Computed values

monoclinic BiB3O6 (C2) | HSE06 hybrid DFT | calculated least direct gap: 5.84 eV
cubic RbRaAs (F-43m) | HSE06 hybrid DFT | calculated band gap: 0.95 eV
trigonal W2MoN5 (P3) | r2SCAN meta-GGA | magnetic moment: 0.00 μB/atom
orthorhombic Ni2CoSe6 (Pbca) | r2SCAN meta-GGA | density: 6.73 g/cm³ | energy above competing phases: 10 meV/atom | cohesive energy: 3.56 eV/atom | states at Fermi level: 0.19 per eV per atom
SmRu2Si2 (I4/mmm), no spin | r2SCAN meta-GGA | formation energy: -0.97 eV/atom
trigonal CsFe3W2O11 (P321) | r2SCAN+U | magnetisation with spins free to turn: 0.00 T | net moment per magnetic atom with spins free to turn: 0.00 μB
monoclinic NiFeHTeO6 (Pc) | r2SCAN+U | largest atomic moment: 3.99 μB | magnetisation: 0.35 T | lead of parallel spins over the best other order: -37 meV per magnetic atom
rhombohedral ordered CuTe0.2S0.8 (R3m) | r2SCAN+rVV10 | formation energy: -0.23 eV/atom
orthorhombic FeBSe3 (Pmn21) | r2SCAN+rVV10 | magnetic moment: 0.00 μB/atom
La2NbAg (P4/nmm) | r2SCAN meta-GGA | formation energy: -0.07 eV/atom
Fe2Pd3CuAl6 (P-3m1), (0001) surface | r2SCAN meta-GGA | work function: 4.57 eV
monoclinic Co2Al2S5 (C2) | r2SCAN meta-GGA | volume: 20.0 Å³/atom
tetragonal LaCoGe (P4/nmm) | r2SCAN meta-GGA | largest atomic moment: 1.48 μB | magnetisation: 0.00 T | size of the spin polarisation at Fermi level: 0.00 %
AuIrO4 (R-3m) | r2SCAN meta-GGA | volume: 13.0 Å³/atom
monoclinic ZrSiSe4 (P21/c) | r2SCAN+rVV10 | formation energy: -1.03 eV/atom
monoclinic Y3NiO6 (P21/c) | r2SCAN+U | formation energy: -3.15 eV/atom
monoclinic CuCdO2 (P21/m) | spin-polarised G0W0 from HSE06 | margin from the conduction edge up to the lowest empty d level by G0W0 from HSE06: 1.94 eV
monoclinic Sb2SiSe5 (P21/c) | HSE06+D3 | calculated band gap: 0.80 eV
orthorhombic NiSc2SbO6 (I212121) | r2SCAN+U+rVV10 | largest atomic moment: 1.69 μB | magnetisation: 0.00 T | lead of parallel spins over the best other order: -2 meV per magnetic atom
rhombohedral GaVO3 (R3c) | r2SCAN+U | formation energy: -2.31 eV/atom
monoclinic BaMnO2 (C2/c) | r2SCAN meta-GGA | bulk modulus: 86 GPa
tetragonal Be2AlNbN4 (I-42m) | r2SCAN+rVV10 | volume: 9.8 Å³/atom
LiMg2Si4N7 (P21) | HSE06 hybrid DFT | calculated band gap: 5.85 eV
hexagonal GeSb2S7 (P63cm) | r2SCAN+rVV10 | density: 3.39 g/cm³ | energy above competing phases: 231 meV/atom | cohesive energy: 3.17 eV/atom
trigonal NaCo2F6 (P312) | r2SCAN+U | bulk modulus: 47 GPa
rhombohedral AlGeSe (R-3m) | r2SCAN+rVV10 | magnetic moment: 0.00 μB/atom
(130)-oriented orthorhombic Cr6PdGa4 surface (Cmc21) | r2SCAN meta-GGA | surface energy: 1.48 J/m2
orthorhombic Li2SnTe3 (Cmc21) | G0W0 from r2SCAN (with r2SCAN's spin-orbit coupling added) | calculated least direct gap by G0W0 with spin-orbit coupling: 2.21 eV | calculated excess of the least direct gap over the band gap by G0W0 with spin-orbit coupling: 0.36 eV
trigonal Th14SbAs6O7N7 (P3) | HSE06 hybrid DFT | calculated band gap: 1.31 eV
MnTiN2 (Pna21) | r2SCAN meta-GGA | largest atomic moment: 3.72 μB | magnetisation: 0.00 T | lead of parallel spins over the best other order: -197 meV per magnetic atom
monoclinic SrV3NSe4 (C2/m) | r2SCAN meta-GGA | largest atomic moment: 1.55 μB | magnetisation: 0.00 T | lead of parallel spins over the best other order: -17 meV per magnetic atom
cubic ScFe10Co5Be32 (F-43m) | r2SCAN meta-GGA | bulk modulus: 142 GPa